Calculated properties

tetragonal K₂NiBr₅ (space group I4mm, tetragonal)
functional: PBEsol
max. atomic spin moment ms: 0.651 μ_B